DFT results

[rev-vdW-DF2//r²SCAN+rVV10] reconstructed clean β-Si₃N₄(0001) surface after replacement of 2.0 N atoms per nm² with 3 Cl each, reaction N(surface) + 3 HCl(g) → 3 Cl(surface) + NH3(g), 1.50 nm² slab cell (remark: not checked against measurements; a rebuilt layer, which a real surface needn't reach; its edge-sharing tetrahedra may be unusually reactive): average ΔE of reaction over the coverage range from zero to the present coverage = -6.97 eV, mean reaction energy between 1.3 nm⁻² and this coverage = -7.38 eV
[HSE06//r²SCAN+rVV10] initially clean amorphous HfO₂ with 7.5 O atoms per nm² each replaced by 2 Cl, reaction O(surface) + Cl2(g) → 2 Cl(surface) + 1/2 O2(g), 1.20 nm² slab cell (remark: not checked against measurements; a rebuilt layer, which a real surface needn't reach; one patch of a glass that a learned potential made; the slab may be too thin): average ΔE of reaction over the coverage range from zero to the present coverage = -0.19 eV
[RPBE//r²SCAN+rVV10] initially bare Al(111), after adsorbing 3.6 H per nm², reaction H(g) → H(surface), 0.83 nm² cell (remark: r2SCAN+rVV10 missed its lab check): average ΔE of reaction over the coverage range from zero to the present coverage = -1.92 eV
[HSE06//r²SCAN+rVV10] initially pristine wurtzite-phase ZnO (101̄0) after 1 O → 2 Br exchange at 1.5 O per nm², reaction O(surface) + Br2(g) → 2 Br(surface) + 1/2 O2(g), 1.34 nm² slab cell (remark: not checked against measurements): average ΔE of reaction over the coverage range from zero to the present coverage = -0.99 eV
[RPBE//r²SCAN+rVV10] (2×1) Si(100) with H on every dimer atom, one each, after 5.1 nm⁻² of the H is displaced by Br, reaction H(surface) + HBr(g) → Br(surface) + H2(g), 1.18 nm² slab cell (remark: r2SCAN+rVV10 missed its lab check on metals): average ΔE of reaction over the coverage range from zero to the present coverage = -0.61 eV, mean reaction energy between 3.4 nm⁻² and this coverage = -0.47 eV
[rev-vdW-DF2//r²SCAN+rVV10] initially bare RuAl(110), after adsorbing 16.0 Cl per nm², reaction HCl(g) → Cl(surface) + 1/2 H2(g), 1.00 nm² cell (remark: r2SCAN+rVV10 missed its lab check; a rebuilt layer, which a real surface needn't reach; r2SCAN+rVV10's magnetism here may be an artefact): average ΔE of reaction over the coverage range from zero to the present coverage = -0.87 eV
[RPBE//r²SCAN+rVV10] surface formed by adsorbing HF on bare AlN(101̄0) at an areal density of 9.7 nm⁻², reaction HF(g) → HF(surface, split or whole), 0.93 nm² slab cell (remark: not checked against measurements; a rebuilt layer, which a real surface needn't reach): average ΔE of reaction over the coverage range from zero to the present coverage = -2.30 eV, mean reaction energy between 6.5 nm⁻² and this coverage = -0.72 eV
[rev-vdW-DF2//r²SCAN+rVV10] initially bare MgO(100), after replacing 2.8 O per nm² by 2 F each, reaction O(surface) + 2 HF(g) → 2 F(surface) + H2O(g), 1.41 nm² slab cell (remark: not checked against measurements; a rebuilt layer, which a real surface needn't reach): average ΔE of reaction over the coverage range from zero to the present coverage = -1.99 eV, mean reaction energy between 0.7 nm⁻² and this coverage = -2.22 eV
[RPBE//r²SCAN+rVV10] Ge(100)-p(2×2) + 1.6 H/nm², adsorbed on the bare buckled-dimer surface, reaction H(g) → H(surface), 1.28 nm² slab cell (remark: r2SCAN+rVV10 missed its lab check on metals): average ΔE of reaction over the coverage range from zero to the present coverage = -2.63 eV
[RPBE//r²SCAN+rVV10] F-substituted anatase TiO₂(101), with 1.7 O/nm² of the initially bare surface replaced by 2 F per O, reaction O(surface) + F2(g) → 2 F(surface) + 1/2 O2(g), 1.16 nm² slab cell (remark: not checked against measurements): average ΔE of reaction over the coverage range from zero to the present coverage = -4.10 eV
[r²SCAN+rVV10] amorphous InGaZnO₄ with 1.7 S-for-O substitutions per nm² on its originally clean surface, reaction O(surface) + H2S(g) → S(surface) + H2O(g), 1.16 nm² slab cell (remark: not checked against measurements; one patch of a glass that a learned potential made): average ΔE of reaction over the coverage range from zero to the present coverage = -1.39 eV, mean reaction energy between 0.9 nm⁻² and this coverage = -1.34 eV
[RPBE//r²SCAN+rVV10] rearranged form of bare C54-TiSi2(001), after adsorbing 5.1 Cl per nm², reaction Cl(g) → Cl(surface), 1.57 nm² cell (remark: not checked against measurements; a rebuilt layer, which a real surface needn't reach): average ΔE of reaction over the coverage range from zero to the present coverage = -3.60 eV
[rev-vdW-DF2//r²SCAN+rVV10] Br-covered Au(100) at a coverage of 3.0 Br atoms/nm², starting from the clean surface, reaction Br(g) → Br(surface), 1.34 nm² slab cell (remark: r2SCAN+rVV10 missed its lab check): average ΔE of reaction over the coverage range from zero to the present coverage = -2.52 eV
[RPBE//r²SCAN+rVV10] F-covered Ir(111) at a coverage of 7.9 F atoms/nm², starting from the clean surface, reaction F(g) → F(surface), 0.76 nm² slab cell (remark: r2SCAN+rVV10 missed its lab check): average ΔE of reaction over the coverage range from zero to the present coverage = -3.07 eV
[RPBE//r²SCAN+rVV10] hydroxylated α-Al₂O₃(0001) (15.3 nm⁻² bridging OH) with 5.1 nm⁻² of the OH exchanged for F, reaction OH(surface) + HF(g) → F(surface) + H2O(g), 1.37 nm² slab cell (remark: not checked against measurements): average ΔE of reaction over the coverage range from zero to the present coverage = -0.79 eV, mean reaction energy between 0.7 nm⁻² and this coverage = -0.78 eV
[HSE06//r²SCAN+rVV10] hydroxylated monoclinic ZrO2(-111), with 4.5 bridging OH per nm², after replacing 4.5 OH per nm² by F, reaction OH(surface) + 1/2 F2(g) → F(surface) + 1/2 O2(g) + 1/2 H2(g), 1.33 nm² cell (remark: not checked against measurements): average ΔE of reaction over the coverage range from zero to the present coverage = -0.79 eV
[r²SCAN+rVV10] I-covered Ag(111) at a coverage of 6.9 I atoms/nm², starting from the clean surface, reaction 1/2 I2(g) → I(surface), 0.86 nm² slab cell (remark: this method missed its lab check; a rebuilt layer, which a real surface needn't reach): average ΔE of reaction over the coverage range from zero to the present coverage = -1.41 eV, mean reaction energy between 4.6 nm⁻² and this coverage = -0.47 eV
[r²SCAN+rVV10] initially bare Pt(110), after adsorbing 13.8 Cl per nm², reaction HCl(g) → Cl(surface) + 1/2 H2(g), 0.87 nm² cell (remark: this method missed its lab check; a rebuilt layer, which a real surface needn't reach; its electronic state is in doubt; r2SCAN+rVV10's magnetism here may be an artefact): average ΔE of reaction over the coverage range from zero to the present coverage = -0.46 eV
[HSE06//r²SCAN+rVV10] (2×1)-reconstructed Si₀.₅Ge₀.₅(100) surface with every dimer atom capped by a single H, after adsorbing 1.6 × 10¹⁴ O atoms/cm², reaction O(g) → O(surface), 1.23 nm² slab cell (remark: r2SCAN+rVV10 missed its lab check on metals; a rebuilt layer, which a real surface needn't reach; one random arrangement of the alloy): average ΔE of reaction over the coverage range from zero to the present coverage = -6.20 eV
[RPBE//r²SCAN+rVV10] initially bare Cu(111), after adsorbing 13.7 S per nm², reaction S(g) → S(surface), 0.66 nm² cell (remark: r2SCAN+rVV10 missed its lab check; a rebuilt layer, which a real surface needn't reach): average ΔE of reaction over the coverage range from zero to the present coverage = -3.36 eV
[rev-vdW-DF2//r²SCAN+rVV10] TiN(111), with a full layer of O in the places of the next N, after adsorbing 9.7 Cl per nm², reaction Cl(g) → Cl(surface), 0.93 nm² slab cell (remark: not checked against measurements; a rebuilt layer, which a real surface needn't reach): average ΔE of reaction over the coverage range from zero to the present coverage = -2.73 eV
[rev-vdW-DF2//r²SCAN+rVV10] initially bare Rh(100), after adsorbing 10.5 O per nm², reaction 1/2 O2(g) → O(surface), 1.15 nm² cell (remark: r2SCAN+rVV10 missed its lab check; a rebuilt layer, which a real surface needn't reach): average ΔE of reaction over the coverage range from zero to the present coverage = -1.82 eV, mean reaction energy between 7.0 nm⁻² and this coverage = -1.35 eV
[RPBE//r²SCAN+rVV10] initially clean, siloxane-terminated α-quartz SiO₂(0001) surface after adsorption of 7.0 HBr molecules per nm², reaction HBr(g) → HBr(surface, split or whole), 1.44 nm² slab cell (remark: not checked against measurements; a rebuilt layer, which a real surface needn't reach): average ΔE of reaction over the coverage range from zero to the present coverage = -0.10 eV, mean reaction energy between 4.9 nm⁻² and this coverage = 0.43 eV
[RPBE//r²SCAN+rVV10] initially bare CoSi2(111), ending in a Si-Co-Si trilayer, after adsorbing 0.9 F per nm², reaction F(g) → F(surface), 1.10 nm² cell (remark: not checked against measurements): average ΔE of reaction over the coverage range from zero to the present coverage = -4.43 eV
[RPBE//r²SCAN+rVV10] 4H-SiC(0001), with one H on each top Si atom, after adsorbing 1.0 O per nm², reaction H2O(g) → O(surface) + H2(g), 0.98 nm² slab cell (remark: r2SCAN+rVV10 missed its lab check on metals; on the hexagonally stacked one of this polytype's two terraces): average ΔE of reaction over the coverage range from zero to the present coverage = -0.61 eV
[HSE06//r²SCAN+rVV10] monolayer MoS2, after adsorbing 5.7 O per nm², reaction O(g) → O(surface), 1.40 nm² cell (remark: not checked against measurements; a rebuilt layer, which a real surface needn't reach): average ΔE of reaction over the coverage range from zero to the present coverage = -3.47 eV
[RPBE//r²SCAN+rVV10] initially bare In₂O₃(111) slab in the bixbyite structure with 0.6 O/nm² removed and 2 Cl added in place of each, reaction O(surface) + 2 HCl(g) → 2 Cl(surface) + H2O(g), 1.78 nm² slab cell (remark: not checked against measurements): average ΔE of reaction over the coverage range from zero to the present coverage = -2.22 eV
[rev-vdW-DF2//r²SCAN+rVV10] Ru(0001) precovered with 1/4 ML O in hcp hollow sites (2×2) after adsorption of 23.8 F atoms per nm², reaction 1/2 F2(g) → F(surface), 1.01 nm² slab cell (remark: r2SCAN+rVV10 missed its lab check; a rebuilt layer, which a real surface needn't reach): average ΔE of reaction over the coverage range from zero to the present coverage = -2.34 eV, mean reaction energy between 15.9 nm⁻² and this coverage = -2.31 eV